Simulation summary

Within DFT (r2SCAN), YLiSiO₄ (P2₁/c, No. 14) is found to have a crystallographic density Dx of 3.76 g cm⁻³, a decomposition energy (negative if stable) of -8 meV per atom and a cohesive energy of 6.37 eV atom⁻¹.
Within hybrid DFT (HSE06), RuMnNa₂O₄ (P2/m, No. 10) is found to have a ΔHf of -1.56 eV atom⁻¹.